Calculated properties

NiIrWO6 in Cmm2 by r2SCAN → formation enthalpy -1.55 eV per atom
Pt₂Te₃S in P3̄m1, trigonal by r2SCAN+rVV10 → volume 23.3 A^3/atom
CuMg₈Hg₂MoTe₁₂ in P1, triclinic by r2SCAN+rVV10 → volume 32.6 A^3/atom
Li6Ca3MgP2N8 in Pm by a fit to the RPA's screening (on r2SCAN's bands) → inverse screening length 1.36 Å⁻¹
CdP₂H in C222₁, orthorhombic by r2SCAN → D_calc 3.56 g/cm3, cohesive energy Ec 2.65 eV per atom
TiNi₈Zn₃ in Pmma, orthorhombic by r2SCAN (remark: the magnetic order is undecided) → magnetization M 0.06 μB per atom
Hf₂TiW₃ (112̄3) in P6₃/mmc, hexagonal by r2SCAN → E_surf 2.78 J/m²
CsMgBi in P4/nmm by r2SCAN+rVV10 → volume 37.5 A^3/atom